DFT-PBEsol gives D019 Fe3Sn [P63/mmc] an average phonon-limited current spin polarization of 55 %, a highest spin polarisation of the phonon-limited conductivity along any direction of 56 %, a magnitude of the mean phonon-limited current spin polarization of 55 % and a ρ_ph(300 K) along the most conductive axis of 13.21 μΩ·cm.
DFT-PBEsol predicts that kagome FeSn [P6/mmm] has an average phonon-limited current spin polarization of 25 %, a highest spin polarisation of the phonon-limited conductivity along any direction of 33 %, a magnitude of the mean phonon-limited current spin polarization of 25 % and a ρ_ph(300 K) along the most conductive axis of 14.90 μΩ·cm.